Calculated properties

Ag3ZrTe4 (space group P-43m)
functional: r2SCAN+rVV10
Fermi-level DOS projected onto Ag 4d orbitals (per eV per Ag atom): 0.41
Fermi-level DOS projected onto Zr 4d orbitals (per eV per Zr atom): 0.86
Fermi-level DOS projected onto Te 5s orbitals (per eV per Te atom): 0.005
Fermi-level DOS projected onto Te 5p orbitals (per eV per Te atom): 1.40

scandium iridium gallium silicide (Sc2Ir4GaSi3) (space group No. 115)
functional: DFT (r2SCAN)
Fermi-level DOS projected onto Sc 3d orbitals (per eV per Sc atom): 0.97
Fermi-level DOS projected onto Ir 5d orbitals (per eV per Ir atom): 0.42
Fermi-level DOS projected onto Ga 4s orbitals (per eV per Ga atom): 0.031
Fermi-level DOS projected onto Ga 4p orbitals (per eV per Ga atom): 0.47
Fermi-level DOS projected onto Si 3p orbitals (per eV per Si atom): 0.36

intermetallic MgVRhIr (space group No. 99)
functional: DFT (r2SCAN)
Fermi-level DOS projected onto V 3d orbitals (per eV per V atom): 1.04
Fermi-level DOS projected onto Rh 4d orbitals (per eV per Rh atom): 0.50
Fermi-level DOS projected onto Ir 5d orbitals (per eV per Ir atom): 0.45

Pd6AgSn (space group P4/mmm)
functional: DFT (r2SCAN)
Fermi-level DOS projected onto Pd 4d orbitals (per eV per Pd atom): 0.71
Fermi-level DOS projected onto Ag 4d orbitals (per eV per Ag atom): 0.15
Fermi-level DOS projected onto Sn 5s orbitals (per eV per Sn atom): 0.20
Fermi-level DOS projected onto Sn 5p orbitals (per eV per Sn atom): 0.28

intermetallic Pt3Ag (space group No. 123)
functional: DFT (r2SCAN)
Fermi-level DOS projected onto Pt 5d orbitals (per eV per Pt atom): 1.18
Fermi-level DOS projected onto Ag 4d orbitals (per eV per Ag atom): 0.12

intermetallic LaPd5Al2 (space group No. 71)
functional: DFT (r2SCAN)
Fermi-level DOS projected onto La 5d orbitals (per eV per La atom): 1.00
Fermi-level DOS projected onto La 4f orbitals (per eV per La atom): 0.079
Fermi-level DOS projected onto Pd 4d orbitals (per eV per Pd atom): 0.18
Fermi-level DOS projected onto Al 3p orbitals (per eV per Al atom): 0.58

palladium copper phosphide (Pd5CuP) (space group No. 123)
functional: DFT (r2SCAN)
Fermi-level DOS projected onto Pd 4d orbitals (per eV per Pd atom): 0.28
Fermi-level DOS projected onto Cu 3d orbitals (per eV per Cu atom): 0.35
Fermi-level DOS projected onto P 3p orbitals (per eV per P atom): 0.41

zirconium manganese germanide (ZrMn6Ge6) (space group No. 191)
functional: DFT (r2SCAN)
Fermi-level DOS projected onto Zr 4d orbitals (per eV per Zr atom): 0.46
Fermi-level DOS projected onto Mn 3d orbitals (per eV per Mn atom): 0.35
Fermi-level DOS projected onto Ge 4s orbitals (per eV per Ge atom): 0.018
Fermi-level DOS projected onto Ge 4p orbitals (per eV per Ge atom): 0.12

strontium titanium sulfide (SrTi8S16) (space group No. 164)
functional: r2SCAN+rVV10
Fermi-level DOS projected onto Sr 4d orbitals (per eV per Sr atom): 0.065
Fermi-level DOS projected onto Ti 3d orbitals (per eV per Ti atom): 1.06
Fermi-level DOS projected onto S 3p orbitals (per eV per S atom): 0.10

SrPd2As2 (space group P4/nmm)
functional: DFT (r2SCAN)
Fermi-level DOS projected onto Sr 4d orbitals (per eV per Sr atom): 0.34
Fermi-level DOS projected onto Pd 4d orbitals (per eV per Pd atom): 0.38
Fermi-level DOS projected onto As 4s orbitals (per eV per As atom): 0.047
Fermi-level DOS projected onto As 4p orbitals (per eV per As atom): 0.53

Y4CON2 (space group No. 139)
functional: DFT (r2SCAN)
Fermi-level DOS projected onto Y 4d orbitals (per eV per Y atom): 0.030
Fermi-level DOS projected onto C 2p orbitals (per eV per C atom): 0.051
Fermi-level DOS projected onto O 2p orbitals (per eV per O atom): 0.002
Fermi-level DOS projected onto N 2p orbitals (per eV per N atom): 0.004

intermetallic Ni6AuZn2 (space group No. 12)
functional: DFT (r2SCAN)
Fermi-level DOS projected onto Ni 3d orbitals (per eV per Ni atom): 1.18
Fermi-level DOS projected onto Au 5d orbitals (per eV per Au atom): 0.23
Fermi-level DOS projected onto Zn 3d orbitals (per eV per Zn atom): 0.013

strontium bismuth nitride (Sr4Bi2N) (space group No. 139)
functional: r2SCAN+rVV10
Fermi-level DOS projected onto Sr 4d orbitals (per eV per Sr atom): 0.17
Fermi-level DOS projected onto Bi 6s orbitals (per eV per Bi atom): 0.004
Fermi-level DOS projected onto Bi 6p orbitals (per eV per Bi atom): 0.82
Fermi-level DOS projected onto N 2p orbitals (per eV per N atom): 0.94

Zr5C4N (space group No. 71)
functional: DFT (r2SCAN)
Fermi-level DOS projected onto Zr 4d orbitals (per eV per Zr atom): 0.19
Fermi-level DOS projected onto C 2p orbitals (per eV per C atom): 0.14
Fermi-level DOS projected onto N 2p orbitals (per eV per N atom): 0.081

intermetallic MgBi2 (space group No. 129)
functional: r2SCAN+rVV10
Fermi-level DOS projected onto Bi 6s orbitals (per eV per Bi atom): 0.015
Fermi-level DOS projected onto Bi 6p orbitals (per eV per Bi atom): 0.36

Y2IrSi3 (space group P63/mmc)
functional: DFT (r2SCAN)
Fermi-level DOS projected onto Y 4d orbitals (per eV per Y atom): 0.31
Fermi-level DOS projected onto Ir 5d orbitals (per eV per Ir atom): 0.26
Fermi-level DOS projected onto Si 3p orbitals (per eV per Si atom): 0.14

Sr2Cu4AuGe3 (space group P-4m2)
functional: DFT (r2SCAN)
Fermi-level DOS projected onto Sr 4d orbitals (per eV per Sr atom): 0.37
Fermi-level DOS projected onto Cu 3d orbitals (per eV per Cu atom): 0.14
Fermi-level DOS projected onto Au 5d orbitals (per eV per Au atom): 0.097
Fermi-level DOS projected onto Ge 4s orbitals (per eV per Ge atom): 0.031
Fermi-level DOS projected onto Ge 4p orbitals (per eV per Ge atom): 0.59

hafnium zirconium gold nitride (Hf2ZrAuN) (space group No. 123)
functional: DFT (r2SCAN)
Fermi-level DOS projected onto Hf 5d orbitals (per eV per Hf atom): 0.72
Fermi-level DOS projected onto Zr 4d orbitals (per eV per Zr atom): 0.78
Fermi-level DOS projected onto Au 5d orbitals (per eV per Au atom): 0.16
Fermi-level DOS projected onto N 2p orbitals (per eV per N atom): 0.052

zirconium osmium silicide (Zr2OsSi2) (space group No. 127)
functional: DFT (r2SCAN)
Fermi-level DOS projected onto Zr 4d orbitals (per eV per Zr atom): 0.43
Fermi-level DOS projected onto Os 5d orbitals (per eV per Os atom): 0.31
Fermi-level DOS projected onto Si 3p orbitals (per eV per Si atom): 0.061

calcium copper germanide (Ca2CuGe3) (space group No. 191)
functional: DFT (r2SCAN)
Fermi-level DOS projected onto Ca 3d orbitals (per eV per Ca atom): 0.31
Fermi-level DOS projected onto Cu 3d orbitals (per eV per Cu atom): 0.059
Fermi-level DOS projected onto Ge 4s orbitals (per eV per Ge atom): 0.010
Fermi-level DOS projected onto Ge 4p orbitals (per eV per Ge atom): 0.22

intermetallic Y3Ni4Ga4 (space group No. 71)
functional: DFT (r2SCAN)
Fermi-level DOS projected onto Y 4d orbitals (per eV per Y atom): 0.68
Fermi-level DOS projected onto Ni 3d orbitals (per eV per Ni atom): 0.57
Fermi-level DOS projected onto Ga 4s orbitals (per eV per Ga atom): 0.040
Fermi-level DOS projected onto Ga 4p orbitals (per eV per Ga atom): 0.52

intermetallic LaMgCu5 (space group No. 62)
functional: DFT (r2SCAN)
Fermi-level DOS projected onto La 5d orbitals (per eV per La atom): 0.87
Fermi-level DOS projected onto La 4f orbitals (per eV per La atom): 0.12
Fermi-level DOS projected onto Cu 3d orbitals (per eV per Cu atom): 0.087

WRhZn (space group P4/nmm)
functional: DFT (r2SCAN)
Fermi-level DOS projected onto W 5d orbitals (per eV per W atom): 0.45
Fermi-level DOS projected onto Rh 4d orbitals (per eV per Rh atom): 0.23
Fermi-level DOS projected onto Zn 3d orbitals (per eV per Zn atom): 0.005

intermetallic Cr2MnIr9 (space group No. 2)
functional: DFT (r2SCAN)
Fermi-level DOS projected onto Cr 3d orbitals (per eV per Cr atom): 0.74
Fermi-level DOS projected onto Mn 3d orbitals (per eV per Mn atom): 0.50
Fermi-level DOS projected onto Ir 5d orbitals (per eV per Ir atom): 0.74

intermetallic Ru2GaSn (space group No. 225)
functional: DFT (r2SCAN)
Fermi-level DOS projected onto Ru 4d orbitals (per eV per Ru atom): 0.45
Fermi-level DOS projected onto Ga 4s orbitals (per eV per Ga atom): 0.026
Fermi-level DOS projected onto Ga 4p orbitals (per eV per Ga atom): 0.099
Fermi-level DOS projected onto Sn 5s orbitals (per eV per Sn atom): 0.022
Fermi-level DOS projected onto Sn 5p orbitals (per eV per Sn atom): 0.098

intermetallic Sr2Rh2Zn3 (space group No. 12)
functional: DFT (r2SCAN)
Fermi-level DOS projected onto Sr 4d orbitals (per eV per Sr atom): 0.44
Fermi-level DOS projected onto Rh 4d orbitals (per eV per Rh atom): 0.46
Fermi-level DOS projected onto Zn 3d orbitals (per eV per Zn atom): 0.011

intermetallic Zr6RhIn (space group No. 148)
functional: DFT (r2SCAN)
Fermi-level DOS projected onto Zr 4d orbitals (per eV per Zr atom): 1.12
Fermi-level DOS projected onto Rh 4d orbitals (per eV per Rh atom): 0.38
Fermi-level DOS projected onto In 5s orbitals (per eV per In atom): 0.036
Fermi-level DOS projected onto In 5p orbitals (per eV per In atom): 0.32

Zr2Co3CuAl2 (space group P3m1)
functional: DFT (r2SCAN)
Fermi-level DOS projected onto Zr 4d orbitals (per eV per Zr atom): 0.62
Fermi-level DOS projected onto Co 3d orbitals (per eV per Co atom): 0.49
Fermi-level DOS projected onto Cu 3d orbitals (per eV per Cu atom): 0.094
Fermi-level DOS projected onto Al 3p orbitals (per eV per Al atom): 0.44

calcium gold silicide (Ca2AuSi) (space group No. 11)
functional: DFT (r2SCAN)
Fermi-level DOS projected onto Ca 3d orbitals (per eV per Ca atom): 0.34
Fermi-level DOS projected onto Au 5d orbitals (per eV per Au atom): 0.060
Fermi-level DOS projected onto Si 3p orbitals (per eV per Si atom): 0.63

intermetallic Zn12Sn (space group No. 139)
functional: DFT (r2SCAN)
Fermi-level DOS projected onto Zn 3d orbitals (per eV per Zn atom): 0.006
Fermi-level DOS projected onto Sn 5s orbitals (per eV per Sn atom): 0.023
Fermi-level DOS projected onto Sn 5p orbitals (per eV per Sn atom): 0.20

intermetallic Mg7Zr (space group No. 139)
functional: DFT (r2SCAN)
Fermi-level DOS projected onto Zr 4d orbitals (per eV per Zr atom): 1.76

CoNi14Pd (space group Amm2)
functional: DFT (r2SCAN)
Fermi-level DOS projected onto Co 3d orbitals (per eV per Co atom): 1.19
Fermi-level DOS projected onto Ni 3d orbitals (per eV per Ni atom): 1.11
Fermi-level DOS projected onto Pd 4d orbitals (per eV per Pd atom): 0.37